At the r2SCAN+D3(BJ) level, HfS3SeTi (Pm) (keeping the HfZrS3Se lattice) shows an average nearest-neighbour interatomic distance of 2.506 angstrom and an average Ti-site bond length (6 nearest neighbors) of 2.499 angstrom.